Al2SnTe (I-42d), (102) facet / r²SCAN / surface energy: 0.60 J/m2
AlRe3O12 (Ia-3) / r2SCANh (remark: without LO-TO splitting) / highest Γ-point phonon frequency: 1080 cm⁻¹
Gd2Si3O9 (P63/mcm) / r²SCAN / bulk modulus B0: 135 GPa
Li2Ga3AlAs2Te4 (Cm) / r²SCAN / net magnetic moment μ: 0.00 μ_B/atom
NaDy3Mn4B16 (Pm) / r²SCAN / atomic volume: 9.5 Å^3/atom
CuAu2TaTe4 (P42/n) / r²SCAN / calculated band gap: 0.82 eV
HfTiN2 (P63/mmc) / GGA-PBEsol / E_form: -1.86 eV per atom
GeB2As4O11 (C2) / HSE / static dielectric constant ε0: 5.2